low-density non-crystalline InGaZnO4 (mass density 4.75 g/cm³), O atom (of a hydroxyl; neighbours Ga at 1.94 Å (which has 4 O), Zn at 2.19 Å (4 O), Zn at 2.21 Å (4 O); H at 0.989 Å; 0.99 Å from the defect) at interstitial H (charge +1; as a hydroxyl; nearest metals Ga at 2.4 Å, Ga at 2.6 Å, Zn at 2.7 Å, Zn at 2.9 Å and In at 3.2 Å) / r2SCAN ΔSCF (remark: a learned potential made the glass; without the cell's charged background, about 0.2 eV higher per unit of positive charge) / core-level O 1s binding-energy shift (relative to its element's mean in the defect-free film) 1.67 eV